Crystal & Space group & Theory & Volume [Å³ per atom] \\
\hline
Mo$_{2}$N$_{4}$NbZr & Pmm2 & PET-OMat-S (machine-learned potential) & 11 \\